La3Ge3Si [Imm2] by r2SCAN meta-GGA → reflectivity at 450 nm 43 %, reflectivity at 550 nm 41 %, reflectivity at 633 nm 44 %, reflectivity at 650 nm 45 %
SrMg4Sn3 [P4/mmm] by r2SCAN meta-GGA → reflectivity at 450 nm 59 %, reflectivity at 550 nm 55 %, reflectivity at 633 nm 50 %, reflectivity at 650 nm 49 %
In3(BF4)2 [R-3m] by r2SCAN meta-GGA → reflectivity at 450 nm 28 %, reflectivity at 550 nm 20 %, reflectivity at 633 nm 18 %, reflectivity at 650 nm 18 %
Sc3Rh4Ga2 [P-3m1] by r2SCAN meta-GGA → reflectivity at 450 nm 43 %, reflectivity at 550 nm 48 %, reflectivity at 633 nm 55 %, reflectivity at 650 nm 55 %
EuPd2Al3 [P6/mmm] by r2SCAN meta-GGA → reflectivity at 450 nm 49 %, reflectivity at 550 nm 57 %, reflectivity at 633 nm 63 %, reflectivity at 650 nm 65 %
ordered Hf0.5Zr0.5Zn [Fm-3m] by r2SCAN meta-GGA → reflectivity at 450 nm 56 %, reflectivity at 550 nm 58 %, reflectivity at 633 nm 56 %, reflectivity at 650 nm 55 %
Ca3Rh [P6_3/m] by r2SCAN meta-GGA → reflectivity at 450 nm 49 %, reflectivity at 550 nm 48 %, reflectivity at 633 nm 51 %, reflectivity at 650 nm 52 %
ordered Mg0.5Zn0.5Ir [C2/m] by r2SCAN meta-GGA → reflectivity at 450 nm 61 %, reflectivity at 550 nm 57 %, reflectivity at 633 nm 56 %, reflectivity at 650 nm 56 %
Ni2PdZn8 [Cmmm] by r2SCAN meta-GGA → reflectivity at 450 nm 50 %, reflectivity at 550 nm 52 %, reflectivity at 633 nm 66 %, reflectivity at 650 nm 68 %
Ca2MgZn9 [R-3m] by r2SCAN meta-GGA → reflectivity at 450 nm 70 %, reflectivity at 550 nm 74 %, reflectivity at 633 nm 72 %, reflectivity at 650 nm 72 %
Ba2PdIn3 [Cm] by r2SCAN meta-GGA → reflectivity at 450 nm 48 %, reflectivity at 550 nm 48 %, reflectivity at 633 nm 53 %, reflectivity at 650 nm 54 %
Nb2V3Ga [P63/mmc] by r2SCAN meta-GGA → reflectivity at 450 nm 57 %, reflectivity at 550 nm 57 %, reflectivity at 633 nm 60 %, reflectivity at 650 nm 60 %
La2SnSe [Cmcm] by r²SCAN+rVV10 → reflectivity at 450 nm 37 %, reflectivity at 550 nm 35 %, reflectivity at 633 nm 39 %, reflectivity at 650 nm 39 %
YRh4ZnIn2 [P4/mmm] by r2SCAN meta-GGA → reflectivity at 450 nm 51 %, reflectivity at 550 nm 48 %, reflectivity at 633 nm 56 %, reflectivity at 650 nm 56 %
YMgHg2 [Fm-3m] by r2SCAN meta-GGA → reflectivity at 450 nm 58 %, reflectivity at 550 nm 66 %, reflectivity at 633 nm 67 %, reflectivity at 650 nm 67 %
Sc4Rh2Cu3 [C2/m] by r2SCAN meta-GGA → reflectivity at 450 nm 41 %, reflectivity at 550 nm 43 %, reflectivity at 633 nm 53 %, reflectivity at 650 nm 55 %
ZrZn11 [I41/amd] by r2SCAN meta-GGA → reflectivity at 450 nm 67 %, reflectivity at 550 nm 63 %, reflectivity at 633 nm 61 %, reflectivity at 650 nm 60 %
RhCu2Au [P4/mmm] by r2SCAN meta-GGA → reflectivity at 450 nm 60 %, reflectivity at 550 nm 65 %, reflectivity at 633 nm 65 %, reflectivity at 650 nm 66 %
TaSb2 [I4/mcm] by r2SCAN meta-GGA → reflectivity at 450 nm 50 %, reflectivity at 550 nm 52 %, reflectivity at 633 nm 51 %, reflectivity at 650 nm 51 %
Ni2MnIn [Fm-3m] by r2SCAN meta-GGA → reflectivity at 450 nm 35 %, reflectivity at 550 nm 52 %, reflectivity at 633 nm 51 %, reflectivity at 650 nm 51 %
MoAs2 [C2/m] by r2SCAN meta-GGA → reflectivity at 450 nm 50 %, reflectivity at 550 nm 45 %, reflectivity at 633 nm 46 %, reflectivity at 650 nm 46 %
Nb6AlTe [Pm-3] by r2SCAN meta-GGA → reflectivity at 450 nm 57 %, reflectivity at 550 nm 54 %, reflectivity at 633 nm 57 %, reflectivity at 650 nm 57 %
BaPt2Sb2 [P4/nmm] by r2SCAN meta-GGA → reflectivity at 450 nm 37 %, reflectivity at 550 nm 46 %, reflectivity at 633 nm 53 %, reflectivity at 650 nm 53 %
La4ScZn5 [P4/mmm] by r2SCAN meta-GGA → reflectivity at 450 nm 64 %, reflectivity at 550 nm 60 %, reflectivity at 633 nm 59 %, reflectivity at 650 nm 59 %